Computed values

* hydrogen diffusing along a symmetric Σ3 (111)[1-10] tilt grain boundary in BCC molybdenum: r2SCAN meta-GGA (remark: this method missed its lab check) segregation energy from its most stable site in bulk Mo (negative if bound) -0.93 eV
* Al(CH3)Cl2 adsorbed on Al/Ir-terminated IrAl(110): optB88-vdW//rev-vdW-DF2 (remark: the same calculation in rev-vdW-DF2 missed its lab check on binding energies) harmonic free energy of adsorption at 10 Pa (200 °C) -0.61 eV, harmonic free energy of adsorption at 10 Pa (300 °C) -0.34 eV, harmonic free energy of adsorption at 10 Pa (400 °C) -0.08 eV
* non-crystalline InGaZnO4 formed by cooling at 3 kelvin per picosecond, In atom (with a share of the trapped electrons; neighbours O at 2.09, 2.22, 2.32 and 2.33 Å; nearest metal Zn at 2.49 Å; 3.37 Å from the defect) at interstitial H (charge -1; as a hydroxyl; nearest metals Ga at 2.3 Å, Zn at 2.5 Å, Zn at 2.6 Å, In at 3.0 Å and Zn at 3.1 Å): r2SCAN meta-GGA (remark: not checked against measurements; a learned potential made the glass; it may ionize in a larger cell; metals trap two of the electrons, and in HSE06 such forms are almost never as stable as charge +1; without the cell's charged background, about 0.2 eV higher per unit of positive charge; with the core hole its sign may differ) initial-state In 1s binding-energy shift (relative to its element's mean in the defect-free film) -0.10 eV, initial-state In 1s binding-energy shift (relative to the same atom without the defect) -0.65 eV
* the gas-phase ion-pair formation e⁻ + GeH3F → GeH3⁺ + F⁻ + e⁻: PBE0-D3(BJ)//ωB97X-D3(BJ) (remark: not checked against measurements) thermochemical threshold energy at 0 K 9.98 eV
* shorted PbTiO3 FeCAP (P4mm phase, (001) orientation) with RuO2-terminated SrRuO3(001) on both sides, 17 cation planes thick, ending in PbO, at -3% biaxial strain, cubic perovskite SrRuO3 strained to fit the film, abrupt single-domain model: r²SCAN+rVV10 (remark: not checked against measurements) lower principal strain of the electrode to fit the film (positive if tensile) -4.0 %, higher principal strain of the electrode to fit the film (positive if tensile) -4.0 %
* gaseous TeMeCl⁺, doublet, cation of: chloro(methyl)tellurium: ωB97X-D3(BJ) zero-point energy 1.030 eV, lowest harmonic wavenumber 110 cm-1, highest harmonic wavenumber 3190 cm-1
* an antiparallel bilayer of SnS2 sliding from AbC AcB to AbC BaC stacking, at +4% biaxial strain, sites lettered from the bottom, anions in capitals: r²SCAN+rVV10 (remark: not checked against measurements) peak interlayer shear stress 400 MPa, 2D elastic constant C11 of one layer 57.3 N/m, 2D elastic constant C12 of one layer 12.4 N/m
* reaction Ru(C6H6)* + O* → Ru* + cyclo[CH(O)CHCHCHCHCH]* on Ru(10-11): rev-vdW-DF2 (remark: this method puts whole depositions too far uphill) reaction energy (each species adsorbed separately) 0.76 eV
* an isolated pair of neutral Be and Ca atoms, lowest electronic state found, relative to the separate atoms: scalar-relativistic PBE0 (remark: not checked against measurements) interaction energy (1.3 Å apart) 9.588 eV, interaction energy (1.4 Å apart) 7.316 eV, interaction energy (1.5 Å apart) 5.741 eV, interaction energy (1.6 Å apart) 4.558 eV, interaction energy (1.8 Å apart) 2.879 eV, interaction energy (2 Å apart) 1.861 eV
* amorphous oxide with a metal composition of In:Ga:Zn = 3:2:1, O atom (bonded to 2 In and 1 Ga; to 2 In and 2 Ga without the defect; 2.95 Å from the defect) at an O vacancy (charge +2; the missing O was bonded to 2 In and 1 Ga; nearest metals In at 2.0 Å, In at 2.4 Å, Ga at 2.6 Å, Ga at 3.0 Å and Ga at 3.4 Å): r2SCAN meta-GGA (remark: such values missed their lab check; a learned potential made the glass) quadrupole coupling C_Q of ¹⁷O 4.20 MHz, field-gradient asymmetry η 0.60
* gas-phase reaction NbHCl4 → NbCl3 + HCl: CCSD(T)//ωB97M-V (remark: not checked against measurements; the products need a change of spin) activation enthalpy at 298 K (one step) 185.2 kJ/mol
* polar orthorhombic (Pca21) ZrO2 with Lu on 6.25% of the cation sites and Ta on 6.25% of the cation sites, stress-free, one quasi-random Zr28Lu2Ta2O64 cell: r²SCAN+rVV10 mean Born effective charge of Lu 3.94 e, mean Born effective charge of Zr 5.38 e, mean Born effective charge of Ta 6.29 e, mean Born effective charge of O -2.67 e
* gas-phase addition pathway from MoO2Cl2 + NH3 to MoO(NH2)(OH)Cl2: transition-state theory with Eckart tunneling on ωB97M-V//ωB97X-D3(BJ) (remark: not checked against measurements; may be far slower at low pressure) log10 of the rate constant in cm³ molecule⁻¹ s⁻¹ (100 °C, high-pressure limit) -27.6, log10 of the rate constant in cm³ molecule⁻¹ s⁻¹ (200 °C, high-pressure limit) -24.7, log10 of the rate constant in cm³ molecule⁻¹ s⁻¹ (300 °C, high-pressure limit) -22.8, log10 of the rate constant in cm³ molecule⁻¹ s⁻¹ (400 °C, high-pressure limit) -21.3
* a-HfO2 surface, F surface density 6.7 nm⁻², etch step *HfF4 + *O + HF(g) + HF(g) → *HfF4-F + *O-H + HF(g) (HF splitting its H-F bond over HfF4 and O, with a second HF as the proton's relay), at a site where one Hf atom starts bonded to O at 1.96, O at 2.03, O at 2.03, F at 2.16, F at 2.18, F at 2.25, F at 2.43 Å, 1.19 nm² cell: RPBE//r²SCAN+rVV10 (remark: not checked against measurements; a barrierless path may exist; a higher saddle may lie on the way; one patch of a glass that a learned potential made; one site of one small amorphous model; other bonds change too; the product isn't quite the equation's; the saddle covers only a later part of the step; the saddle covers only part of the step; the saddle may be that of another motion; the surface is metastable, as it has a lower form) reverse barrier (from the adsorbed products) -0.02 eV
* disordered RuO2 layer on Ru(0001), with 3.8 OH per nm² (a model of ruthenium's native oxide), H2 adsorbed, 1.57 nm² cell: r²SCAN+rVV10 (remark: one patch of a glass that a learned potential made) change in the cell's dipole moment on adsorption (positive if its positive end points outward) 0.05 e Å, change in work function on adsorption -0.06 eV, zero-point correction to the adsorption energy 0.13 eV, harmonic entropy of adsorption (250 °C, 1 bar) -116 J/(mol K)
* gaseous Mo(NH2O)(OH)I2: PBE0-D3(BJ)//ωB97X-D3(BJ) (remark: the singlet is spin-contaminated, so the true gap may be twice this) energy of the singlet relative to the triplet 34.6 kJ/mol
* bare (10-10) surface of wurtzite ZnO, reaction Zn(acnac)* + Hacnac(g) → Zn(acnac)2* + H* (on O) (acnac = 4-iminopent-2-en-2-olate) at a top Zn atom (originally bonded to 3 O), 1.34 nm² cell: HSE06-D3(BJ)//r²SCAN+rVV10 (remark: not checked against measurements; a state may be metastable; crowded by its periodic images) reaction energy of the ligand's uptake -1.95 eV
* the reaction RhF2* + H* → RhF* + HF* on Rh(111): r²SCAN+rVV10//rev-vdW-DF2 (remark: this method puts whole depositions too far uphill; the slab's lower magnetic state isn't used) reaction energy (each species adsorbed separately) 0.81 eV
* gas-phase ion-pair formation e⁻ + SnMe3(vinyl) → SnMe3⁺ + C2H3⁻ + e⁻: ωB97M-V//ωB97X-D3(BJ) (remark: not checked against measurements) thermochemical threshold energy at 0 K 8.92 eV
* wurtzite-structure AlN containing 16.7 at.% magnesium and 16.7 at.% titanium relative to total cations, (0001) film at 0% biaxial strain, one quasi-random Al32Mg8Ti8N48 cell: r2SCAN meta-GGA (remark: not checked against measurements) static permittivity perpendicular to c (at fixed strain) 9.35, static permittivity along c (at fixed strain) 11.68
* gaseous Ir(NH2)⁺, quartet, cation of: amidoiridium: ωB97X-D3(BJ) Hirshfeld charge on the Ir atom 0.76 e, Hirshfeld charge on the amido ligand 0.24 e, Hirshfeld spin population on the Ir atom 2.46, Hirshfeld spin population on the amido ligand 0.54
* W native oxide (a-WO3 model, OH coverage 4.1 nm⁻²) versus a-SiO2 (OH coverage 4.1 nm⁻²), initial uptake of tricarbonyl(trimethylenemethane)ruthenium with no inhibitor, precursor at 10 Pa: transition-state theory on optB88-vdW//r²SCAN+rVV10 (no better than guessing on published processes) (remark: r2SCAN+rVV10 missed its lab check on sticking probabilities; first steps on ideal surfaces, not a film's selectivity; one patch of a glass that a learned potential made; the reference surface relaxed to a lower form; the slab has a lower form; this approach missed its lab check on selectivity) log10 of the uptake rate on oxidised W over that on SiO2 (150 °C) -1.5
* Si(001)-2×1 surface without adsorbates, band of the rock of CH3 bonded to Si (mixed with the wag of SiH2 bonded to C and Si; 2 modes per cell) at the reacting site after the step SiH3CH3(g) → SiH2CH3* + H* (at the two atoms of one dimer (bare Si and bare Si)), 2.4 nm² cell: DFT (PBEsol) (remark: not checked against measurements; the product may have lower forms) infrared intensity (per cell, field normal to the surface) 97 km/mol
* cubic ZrN (zirconium nitride) [Fm-3m], Co hopping between interstitial positions: r2SCAN meta-GGA Bader charge of Co (at the transition state) -0.02 e, magnetic moment of Co (at the transition state) 0.0 μB, relaxation volume (at the transition state) 15.5 Å³, shortest Co-N distance (at the transition state) 1.88 Å, shortest Co-Zr distance (at the transition state) 2.10 Å
* B1 MgO with 5 substitutional Be on the Mg sublattice per 16-formula-unit supercell, one quasi-random cell, stress-free, space group P1, pseudocubic axes a ≤ b ≤ c, single domain at 0 K and fixed strain: DFT (PBEsol) (remark: not checked against measurements; r2SCAN+rVV10 misses the rise in permittivity seen in real (Be,Mg)O films) permittivity between fields of ±1 MV/cm (along a) 12.7, polarization induced by 1 MV/cm (along a, in the stiffer sense) 1.00 μC/cm², energy density stored at 1 MV/cm (along a, in the stiffer sense) 0.50 J/cm³, polarization induced by 1 MV/cm (along a, in the softer sense) 1.07 μC/cm², energy density stored at 1 MV/cm (along a, in the softer sense) 0.54 J/cm³
* Si-Si bond cleavage in Si(SiH3)2(OH)-SiH3 (a cluster model of silicon) by HF2⁻ in aqueous solution, 3 further explicit waters, etchant at 1 mol/L, associative path: DLPNO-CCSD(T)/CBS//B3LYP-D4 plus ωB97M-V/SMD solvation (remark: this method missed its lab check; no saddle was found, so a constrained structure stands in for it) Gibbs energy of the second transition state relative to the separated reactants (Si-Si breaks, 25 °C) 85.2 kJ/mol
* cubic CoAl (cobalt aluminide) [Pm-3m], carbon trapped by the aluminum vacancy, C next to 4 Co and 1 Al, including the vacancy's formation, C taken from CH4 with release of H2, removed Al referred to the pure element: RPBE on rescaled r²SCAN geometries (remark: not checked against measurements; run without spin, though r2SCAN would give the crystal moments) solution energy (without zero-point energy) 5.48 eV, solution energy (with zero-point energy from r2SCAN) 4.93 eV
* dissociative attachment process e + CH2SH → H + H2CS⁻ in the gas phase, parent molecule: sulfanylmethyl radical: r²SCAN-D4//ωB97X-D3(BJ) (remark: not checked against measurements) thermochemical threshold energy at 0 K 1.37 eV
* bare W(110) slab, HfI4 adsorbed on a full inhibitor layer of (dimethylamino)trimethylsilane (bound by SiMe3(NMe2) → SiC5H14N* + ½ H2; 2.0 per nm²), 1.48 nm² cell, gas at 10 Pa: transition-state theory on r²SCAN+rVV10 (remark: not checked against measurements; it binds more strongly between the inhibitors; with estimated vibrations) log10 of the equilibrium fractional coverage by the intact molecule, ignoring reactions (250 °C) -10.5
* bulk NiCl2 [R-3m], etch reaction NiCl2(s) + 2 Hdmae(g) → Ni(dmae)2(g) + 2 HCl(g) (dmae = 2-dimethylaminoethoxide): rev-vdW-DF2//r²SCAN+rVV10 (remark: only r2SCAN+rVV10 has a lab check's verdict; another spin state is close in energy) overall reaction energy per atom removed 1.40 eV
* orthorhombic Si2N2O (disilicon dinitride oxide) [Cmc21], point defect Cu_Si, charge -2, spin 1/2, about C1 symmetry, nucleus: O with 1 Si at 1.57 Å and 1 Cu at 1.85 Å, 1.85 Å from the atom with the most spin: HSE06 hybrid DFT isotropic ¹⁷O hyperfine coupling a -34.2 MHz, axial ¹⁷O hyperfine coupling b (A∥ = a + 2b) -9.61 MHz, quadrupole coupling eQVzz/h of ¹⁷O -2.92 MHz, field-gradient asymmetry η 0.70, net spin on the atom (in its Voronoi cell) 0.052 electrons, net s spin on the atom (in its PAW sphere) 0.004 electrons
* S substituting for Al at the (101)[010] symmetric tilt grain boundary in θ-CuAl2, most stable site, one solute atom per 0.92 nm²: r2SCAN meta-GGA (remark: a lower structure of the clean boundary exists) shortest S-Al distance from the solute 2.33 Å, shortest S-Cu distance from the solute 2.70 Å, Bader charge of the S solute -1.58 e, Voronoi volume of the S solute 18.0 Å³